Simulation summary

[r2SCAN+rVV10] a 4-atom Sn cluster on TiN(111), with a full layer of NH in the places of the next N, lowest heaped or upright form (remark: an idealized termination): minimum Sn-Sn interatomic distance in the cluster = 2.80 angstrom, shortest bond length to surface N = 2.34 angstrom, net Bader charge of the cluster = 0.08 e, sum of the Hirshfeld spin moments of the cluster atoms = 0.0 μB, energy to detach the cluster from the support with its shape held frozen (positive if bound) = 1.32 eV